DFT-PBEsol run on KLiTa2O6 (space group R32) finished: heat of formation = -2.7 eV per atom
DFT (r2SCAN) run on BaSc2SnO6 (space group R32) finished: heat of formation = -2.9 eV per atom
AM05 run on HfW2NbO8 (space group P2/m) finished: heat of formation = -2.4 eV per atom
revPBE run on HgCd3O4 (space group Pm-3m, No. 221) finished: heat of formation = -0.8 eV per atom
optB88-vdW run on V2S3Te (space group P3m1, No. 156) (remark: doubtful: it includes the strain energy of another functional's geometry) finished: heat of formation = -0.9 eV per atom
MACE-MPA-0 (machine-learned potential) run on Hf2SnBa3O9 (space group P4/mmm, No. 123) finished: heat of formation = -3.1 eV per atom
RPBE run on Ni7PtGe2Si6 (space group Pm, No. 6) (remark: doubtful: it includes the strain energy of another functional's geometry) finished: heat of formation = -0.4 eV per atom
DFT-PBE run on cubic perovskite TiCaO3, started as Pm-3m finished: heat of formation = -3.1 eV per atom [expt.: TiCaO3 (Pnma): formation enthalpy = -1660.6 kJ/mol (298 K)]